Computed values

formula  symmetry  system  method  remark  defect formation energy [eV]
Ru7IrSi8  Fmmm  neutral Ir-on-Si antisite (next to 1 Ir, 7 Ru and 6 Si), 32-atom cell, from the pure elements  PET-OMat-S (machine-learned potential)  -  2.30
FrAgF5  C2/m  neutral vacancy on the fluorine sublattice (site 2 of 3), 28 atoms per supercell, pure elements as reference  r²SCAN  -  1.52
Ca2PdZn7  P-4m2  neutral boron interstitial defect, 30 atoms per supercell, pure elements as reference  AM05  doubtful: it includes the strain energy of another functional's geometry  0.99
isokite (CaMgPO4F)  -  neutral vacancy on the magnesium sublattice, 48 atoms per supercell, pure elements as reference  GGA-PBEsol  -  9.94
PtPd2Cu9  P4/mmm  neutral vacancy on the platinum sublattice, 48 atoms per supercell, pure elements as reference  GGA-PBEsol  -  1.98
Hf5Se7Te3  P3m1  neutral vacancy on the tellurium sublattice (site 3 of 3), 45 atoms per supercell, pure elements as reference  HSE06+D3(BJ)  doubtful: it includes the strain energy of another functional's geometry  3.57
Cd4Zn2Se5Te  Cm  neutral cadmium interstitial, 36 atoms per supercell, pure elements as reference  HSE  doubtful: it includes the strain energy of another functional's geometry  2.44
MnCoGa2  P4/mmm  neutral vacancy on the manganese sublattice, 32 atoms per supercell, pure elements as reference  SevenNet-l3i5 (machine-learned potential)  -  0.33
Y5CN4  R-3m  neutral vacancy on the yttrium sublattice (site 2 of 3), 30 atoms per supercell, pure elements as reference  HSE  doubtful: it includes the strain energy of another functional's geometry  8.98
TiSn4S2Se8  P3m1  neutral sulfur antisite on the selenium site (site 2 of 8), 60 atoms per supercell, pure elements as reference  HSE06+D3(BJ)  doubtful: it includes the strain energy of another functional's geometry  -0.21
cubic K3Bi  -  neutral vacancy on the bismuth sublattice, K-rich limit, 32-atom supercell  r²SCAN  doubtful  1.34
Hf2NbAl  P4/mmm  neutral vacancy on the niobium sublattice, 32 atoms per supercell, pure elements as reference  HSE  doubtful: it includes the strain energy of another functional's geometry  1.08
BrCl  Cmcm  neutral vacancy on the bromine sublattice, Br-rich limit, 32-atom supercell  r2SCAN+D3(BJ)  -  0.93
Sc4Ga3Ge  Pmm2  neutral vacancy on the scandium sublattice (next to 6 Ga and 1 Ge), 32 atoms per supercell, pure elements as reference  HSE  doubtful: it includes the strain energy of another functional's geometry  3.30
Mg3Ir2RhIn3  P-62m  neutral vacancy on the indium sublattice, 27 atoms per supercell, pure elements as reference  r²SCAN  doubtful  2.03
V3N2  R-3c  neutral V vacancy, 40-atom cell, V-rich  r2SCAN+rVV10  -  2.29
Zr5TiZn6  Cmmm  neutral Zn vacancy (next to 1 Ti, 6 Zn and 7 Zr), 36-atom cell, from the pure elements  LDA  doubtful: it includes the strain energy of another functional's geometry  2.00
Y4AlS3  Cmmm  neutral yttrium interstitial, 32 atoms per supercell, pure elements as reference  r2SCAN+SOC  doubtful: it includes the strain energy of another functional's geometry  4.49
Cd5ZnS4Te2  P3m1  neutral vacancy on the sulfur sublattice (site 3 of 4), 36 atoms per supercell, pure elements as reference  r²SCAN  -  3.49
CsNa2P  Pmmn  neutral H interstitial, 32-atom cell, from the pure elements  WC  doubtful: it includes the strain energy of another functional's geometry  0.27
Ra2PdO3  Immm  neutral vacancy on the oxygen sublattice (next to 2 Pd), 30 atoms per supercell, pure elements as reference  r²SCAN  -  3.24
Sc8Ta  I4/mmm  neutral Sc interstitial, 27-atom cell, Ta-rich  GGA-PBEsol  -  2.50
TaNb2Mn3  P4/mmm  neutral niobium antisite on the tantalum site, 24 atoms per supercell, pure elements as reference  AM05  doubtful: it includes the strain energy of another functional's geometry  0.29
La2TiIr4Ge3  P-4m2  neutral iridium interstitial, 30 atoms per supercell, pure elements as reference  HSE  doubtful: it includes the strain energy of another functional's geometry  1.95
Zr5Sb3  P63/mcm  neutral Zr vacancy (8-fold site), 32-atom cell, Zr-rich  r²SCAN  -  1.08
Y2Pd2Ga  P4/mbm  neutral Pd-on-Ga antisite, 30-atom cell, from the pure elements  HSE  doubtful: it includes the strain energy of another functional's geometry  -0.23
WPt12  Im-3  neutral H interstitial, 26-atom cell, W-rich  r²SCAN  -  0.23
GaNbO4  I41md  neutral niobium antisite on the gallium site, 36 atoms per supercell, pure elements as reference  SevenNet-0 (machine-learned potential)  -  -1.61
Ti4Nb4Zn  I4/mmm  neutral Zn-on-Nb antisite, 27-atom cell, from the pure elements  vdW-DF3-opt2  doubtful: it includes the strain energy of another functional's geometry  0.05
Zr2PtPdAl2  P-6m2  neutral Zr vacancy, 36-atom cell, from the pure elements  HSE  doubtful: it includes the strain energy of another functional's geometry  2.03
GeSi5  P63mc  neutral vacancy on the silicon sublattice (site 4 of 5), Ge-rich limit, 48-atom supercell  AM05  doubtful: it includes the strain energy of another functional's geometry  2.57
In3AlO6  P-6m2  neutral Al-on-In antisite (5-fold site), 30-atom cell, from the pure elements  LDA  doubtful: it includes the strain energy of another functional's geometry  -4.39